Compound & Symmetry & Case & Theory & Volume per atom [Å³/atom] \\
\hline
Li2 Mo1 Na2 O4 & C2/m & - & DFT (PBEsol) & 11.4 \\
Al1 Cu8 & C2/m & - & DFT (PBEsol) & 11.7 \\
Au2CdSnS4 & I-42m & - & PBEsol+D3(BJ) & 23.1 \\
Ag2 Co3 Cu2 & Cm & at 10 GPa & EAM (force field) & 12.5 \\
Ag1 Al3 Ti1 & P3m1 & - & EAM (force field) & 19.9 \\
Co2 In3 Ni1 & P4/mmm & - & MACE-MPA-0 (machine-learned potential) & 15.4 \\
BS & Fmm2 & - & vdW-DF-C09 & 13.8 \\
Ge1 Si7 & Cm & +0.8% biaxial strain in the (010) plane & MACE-MPA-0 (machine-learned potential) & 21.0 \\